Computed values

Calculations on TaFePt2 in I4/mmm with r2SCAN meta-GGA yield a density of states within about 0.4 eV of the Fermi energy of 0.469 states/eV per atom, a spin polarization near EF of -46.86 % and a max. atomic spin moment ms of 2.904 μ_B.